Simulation summary

SnGeC14 in P-4m2, under 4 GPa pressure / DFT (PBE) / volume change: -1.339 %
zinc-blende AlAs in F-43m, -0.5% biaxial strain in the (001) plane / GW (G₀W₀@PBE) / computed min. direct gap: 2.502 eV [expt.: unstrained AlAs (zincblende, F-43m): smallest direct gap 3.03 eV (300 K, excitonic gap, photoluminescence)]